{"compound": "CH₃CH₂OH adsorbed on Ru(0001) precovered with 1.3 dmpd per nm²", "system": "1.59 nm² cell, dmpd: 2,4-dimethylpentadienyl", "method": "rev-vdW-DF2", "net Bader charge of the adsorbate [e]": -0.04, "work function change upon adsorption, ΔΦ [eV]": -0.27, "top harmonic vibrational frequency of the adsorbed species [cm⁻¹]": 3374}
{"compound": "CH3 adsorbed on Rh(111) precovered with 1.9 (Cp) per nm²", "system": "1.57 nm² cell", "method": "rev-vdW-DF2", "net Bader charge of the adsorbate [e]": -0.19, "work function change upon adsorption, ΔΦ [eV]": 0.00, "top harmonic vibrational frequency of the adsorbed species [cm⁻¹]": 2992}
{"compound": "CH₃ adsorbed on Al-terminated RuAl(100) precovered with 22.3 Ru per nm²", "system": "1.07 nm² of surface per periodic cell", "method": "rev-vdW-DF2", "remark": "the surface itself rearranges; the layer rearranges into a lower form than its reference; the layer is metastable", "net Bader charge of the adsorbate [e]": -0.27, "work function change upon adsorption, ΔΦ [eV]": -0.21, "top harmonic vibrational frequency of the adsorbed species [cm⁻¹]": 3002}
{"compound": "CH₃O(ads) on Ir(111) precovered with cyclopentadienyl (Cp) groups at 1.9 per nm²", "system": "1.61 nm² of surface per periodic cell", "method": "rev-vdW-DF2", "remark": "the layer has a lower arrangement that the search missed", "net Bader charge of the adsorbate [e]": -0.48, "work function change upon adsorption, ΔΦ [eV]": 0.01, "top harmonic vibrational frequency of the adsorbed species [cm⁻¹]": 2908}
{"compound": "CH2CH2OH adsorbed on Mo(110) precovered with 1.7 PhEt per nm²", "system": "1.75 nm² cell, PhEt: ethylbenzene", "method": "rev-vdW-DF2", "remark": "the search may have missed a lower arrangement of the layer", "net Bader charge of the adsorbate [e]": -0.55, "work function change upon adsorption, ΔΦ [eV]": -0.19, "top harmonic vibrational frequency of the adsorbed species [cm⁻¹]": 3551}